Computed values

Q: What does r2SCAN+rVV10 give for the reaction [C4H10O2Si]H* + MoO2Cl2 → [C4H10O2Si]MoO2Cl* + HCl at a full inhibitor layer of butyltrihydroxysilane (bound by Si(nBu)(OH)3 + H* → SiC4H11O2* + H2O; 2.8 per nm²) on a-SiO2 with an OH site density of 4.1 sites/nm² (A = 1.45 nm² per cell) (remark: one patch of a glass that a learned potential made; the slab has a lower form)?
A: The transition-state H–Cl distance (reacting atoms) is 1.38 Å, the transition-state Mo–O distance (reacting atoms) is 1.97 Å, the transition-state O–H distance (reacting atoms) is 1.48 Å and the transition-state Mo–Cl distance (reacting atoms) is 2.87 Å.